{"compound": "PbYMn2Te8", "space_group": "Pmma, orthorhombic", "system": "wavelength: 633, thickness: 10", "method": "r²SCAN+rVV10", "CIELAB a* − b*": 17}
{"compound": "NiCu3Ga4Al4", "space_group": "P-43m, cubic", "method": "r²SCAN", "CIELAB a* − b*": 40}
{"compound": "LiMg4Pd4GeSb3", "space_group": "Pmm2", "method": "r²SCAN+rVV10", "CIELAB a* − b*": 8.0}